## bare Ge(100), with buckled dimers (p(2×2)), surface Ge atom (bonded to 3 Ge, and to F of the adsorbate; 0.5 Å below the adsorbate-free surface's top heavy atom; one of 2 alike) beside the adsorbed product of the step WF5* → WF4* + F* (earlier: WF6 dissociates at its bond to F), coverage 0.78 per nm²
HSE06 ΔSCF on r2SCAN+rVV10 geometries results
remark: its lab check passed, but had no case like this; a 3p hole stands in for the 3d one; the product may have lower forms; less sure, as electrons probably drifted into a level that the hole pulls down
EB(Ge 3d5/2) (adsorbate-free surface E_vac = 0, calibrated to one experimental line): 34.23 eV
ΔBE(Ge 3d5/2) vs. the substrate peak: 0.41 eV